With r2SCAN+rVV10, we obtain for the Ga$_2$AsP(112) [zincblende (110)]/InGaP$_2$(100) [zincblende (110)] heterojunction, fit 4 (remark: not checked against measurements) a ΔE$_v$ (Ga$_2$AsP relative to InGaP$_2$) of 0.12 eV and a ΔE$_c$ (Ga$_2$AsP relative to InGaP$_2$) of 0.13 eV.
With r2SCAN+rVV10, we obtain for C2/m Ga2O3(100) on Fm-3m MgO(100) (remark: this method missed its lab check) a ΔE$_v$ (Ga$_2$O$_3$ relative to MgO) of -0.53 eV and a ΔE$_c$ (Ga$_2$O$_3$ relative to MgO) of -3.34 eV.
In experiments on the interface of ZnTe with CdSe, the valence band offset is 0.64 eV (in size). Calculations on F-43m ZnTe(100) on F-43m CdSe(100), fit 3 with r2SCAN+rVV10 yield a ΔE$_v$ (ZnTe relative to CdSe) of 0.85 eV.
With r2SCAN+rVV10 with HSE06 band edges, we obtain for the trigonal silicon nitride (10-10)/BST50(100) [perovskite (110)] heterojunction a ΔE$_v$ (Si$_3$N$_4$ relative to BaSrTi$_2$O$_6$) of 1.48 eV and a ΔE$_c$ (Si$_3$N$_4$ relative to BaSrTi$_2$O$_6$) of 4.32 eV.